Simulation summary

PBEsol on HSE06 geometries gives a complex of the N self-interstitial and substitutional Ge on the Al site in wurtzite AlN (charge +1, spin 1/2, about Cs symmetry, nucleus: N with 1 N at 1.34 Å, 1 Ge at 1.83 Å and 1 Al at 1.88 Å, part of the defect and with the most spin) a ¹⁴N Fermi contact hyperfine constant of 11.9 MHz, a ¹⁴N dipolar HFCC A_dip (A∥ = A_iso + 2A_dip) of 25.9 MHz, a ¹⁴N nuclear quadrupole coupling constant of -2.34 MHz and a local spin population from Voronoi analysis of 0.503 electrons. DD-PBE0 on HSE06 geometries predicts that a complex of a vacancy on the N sublattice and substitutional Mg on the B site in zinc-blende BN (charge +1, spin 1/2, about C3v symmetry, nucleus: N with 4 B at 1.48 to 1.61 Å, 1.48 Å from the atom with the most spin, mean of 3 alike) has a ¹⁴N Fermi contact hyperfine constant of 0.22 MHz, a ¹⁴N dipolar HFCC A_dip (A∥ = A_iso + 2A_dip) of 1.39 MHz, a ¹⁴N nuclear quadrupole coupling constant of -0.50 MHz and a local spin population from Voronoi analysis of 0.020 electrons.